Task: estimate the r²SCAN molecular dynamics result for the recoil ejection of ZrF from the surface of initially bare monoclinic ZrO2(-111), then modified (O replaced by 2 F: 6.8 per nm²) (kick along the outward normal to the group ZrF as a whole with ligands that it shared with its neighbours, which has 4 Zr-O, 3 Zr-F and 1 F-Zr bonds to the surface and whose Zr lies 2.95 Å below the highest atom, 1.33 nm² cell at 0 K) (remark: not checked against measurements).
Answer: outward kinetic energy left to the ZrF2O once it has escaped (estimated after a recoil of 14.42 eV) 1.21 eV, outward kinetic energy left to the ZrF2O once it has escaped (estimated after a recoil of 16.89 eV) 3.18 eV and outward kinetic energy left to the ZrF2O once it has escaped (estimated after a recoil of 28.15 eV) 12.71 eV